DFT results

Within r2SCAN+rVV10, the band of the antisymmetric Mo-Cl stretch of Cl bonded to Mo (one mode per cell) at the reacting site before the step O-MoCl4* + H2S → O-MoCl3(SH)* + HCl (earlier: MoCl5 binds at O-H and loses Cl as HCl) on OH-terminated α-cristobalite SiO₂(101) with 4.9 single Si-OH groups per nm² (1.6 nm² cell) (remark: not checked against measurements) is found to have an infrared intensity (per cell, field normal to the surface) of 5.2 km/mol.

The band of the wag of SiH2 bonded to two Ge (one mode per cell) at the reacting site before the step SiH2* → Si* + H2(g) (bridging the two atoms of one dimer (Ge and Ge)) on otherwise H-covered Si(001)-2×1 whose top layer is Ge (2.4 nm² cell) was studied in PBEsol (remark: not checked against measurements), where its infrared intensity (per cell, field normal to the surface) equals 0.0 km/mol.

The band of the torsion of CH3 bonded to N (the lower in wavenumber of 2 such; 2 modes per cell) at the reacting site after the step Ta(NMe2)5 → Ta(NMe2)4* + NMe2* on bare Ru(0001) (1.0 nm² cell) was studied in PBEsol (remark: not checked against measurements; another conformer than in r2SCAN+rVV10; the product may have lower forms), where its infrared intensity (per cell, field normal to the surface) equals 1.3 km/mol.

Within PBEsol, the band of the Si-H stretch of SiH2 bonded to two O (the lower in wavenumber of 2 such; one mode per cell) at the reacting site after the step O-H* + O-SiH2(NEt2)* → (O)2SiH2* + HNEt2 (earlier: SiH2(NEt2)2 binds at O-H and loses NEt2 as HNEt2) on amorphous InGaZnO₄ slab bearing 6.9 OH per square nanometer of surface (1.2 nm² cell) (remark: not checked against measurements; one small patch, and a learned potential made the glass; the product may have lower forms) is found to have an infrared intensity (per cell, field normal to the surface) of 11 km/mol.

Within rev-vdW-DF2, the band of the symmetric N-H stretch of weakly hydrogen-bonded NH2 bonded to Hf and Si (the higher in wavenumber of 2 such; one mode per cell) at the reacting site after the step N-HfCl2(NH2)* + NH3 → N-HfCl(NH2)2* + HCl (earlier: HfCl4 binds at N-H and loses Cl as HCl, then NH3 replaces the grafted group's Cl with NH2, releasing HCl) on β-Si₃N₄(0001) with surface densities of 6.0 nm⁻² for NH₂ and 6.0 nm⁻² for NH (1.5 nm² cell) (remark: not checked against measurements; the product may have lower forms) is found to have an infrared intensity (per cell, field normal to the surface) of 0.7 km/mol.